Ti2CoNi2Si4 [P3m1], Ni_Co⁰, cell size N_atoms = 36 by HSE06 hybrid DFT -> electronic density of states near the Fermi level (within about 0.4 eV) 0.189 states/eV per atom
Sn3SiGe4 [Amm2], Ge_Sn⁰ (next to 2 Ge and 2 Sn), cell size N_atoms = 32 by DFT-LDA -> electronic density of states near the Fermi level (within about 0.4 eV) 0.094 states/eV per atom
Nb6SnS8 [P-3], Se_S (4-fold site), substitution level 1/24 by r2SCAN meta-GGA -> electronic density of states near the Fermi level (within about 0.4 eV) 0.233 states/eV per atom
Ni5SiSe2 [I4/mmm] by r²SCAN+D3(BJ) -> electronic density of states near the Fermi level (within about 0.2 eV) 0.529 states/eV per atom